## CH3 adsorbed on the Mo(321) surface precovered with 2.7 × 10^14 CH2CHCH2/cm², A = 1.11 nm²
rev-vdW-DF2 results
shortest bond from adsorbate C to surface Mo: 2.25 Å
longest C-H bond length within the adsorbate: 1.13 Å